DFT results

1. InSe, sheet: DFT-PBE effective mass of electrons 0.18 m₀
2. HfO$_{6}$Sn$_{2}$Ti (Fm$\bar{3}$m, no. 225): DFT (LDA) effective mass of electrons 0.24 m₀
3. InI (Cmcm), -1.6% uniaxial strain along [010]: rev-vdW-DF2 effective mass of electrons 0.23 m₀
4. AlBGa$_{2}$N$_{4}$ (P$\bar{6}$m2, no. 187): RPBE effective mass of electrons 0.35 m₀
5. Ag$_{2}$NaS$_{4}$Sb (I$\bar{4}$2m, no. 121): DFT-PBE effective mass of electrons 0.17 m₀
6. BrGa$_{2}$P (R3m, no. 160): rev-vdW-DF2 effective mass of electrons 0.40 m₀
7. Fe2Se3O9 (P63/m), +1.5% uniaxial strain along [0001]: DFT-r2SCAN (remark: not the ground state) effective mass of electrons 1.88 m₀
8. AlAs$_{5}$Ga$_{4}$ (I$\bar{4}$, no. 82): DFT-PBEsol effective mass of electrons 0.04 m₀
9. Bi$_{2}$GeTe$_{4}$ (R3m, no. 160): DFT (LDA) (remark: doubtful) effective mass of electrons 0.11 m₀
10. BiNaO$_{6}$Sn$_{2}$ (P4mm, no. 99), at 1.5 GPa: DFT-r2SCAN effective mass of electrons 0.30 m₀
11. Ba2BiTaO6 (C2/m): DFT-PBE effective mass of electrons 0.49 m₀
12. N$_{4}$Si$_{2}$Ti (Pm, no. 6), at 10 GPa: GFN1-xTB (tight binding) (remark: doubtful: it relaxed to a cell whose proportions differ from the given one's by over 8%) effective mass of electrons 4.16 m₀
13. Cd$_{2}$MgO$_{3}$ (P3m1, no. 156): DFT-PBE effective mass of electrons 0.11 m₀
14. glaserite-type K3NaSe2O8 (P-3m1): DFT (LDA) effective mass of electrons 0.54 m₀
15. Cl$_{6}$InKNaRb (F$\bar{4}$3m, no. 216): PBEsol+D3 effective mass of electrons 0.41 m₀
16. spinel CdS$_{4}$Y$_{2}$ (Fd$\bar{3}$m, no. 227), +1% biaxial strain in the (001) plane: DFT-PBEsol effective mass of electrons 0.22 m₀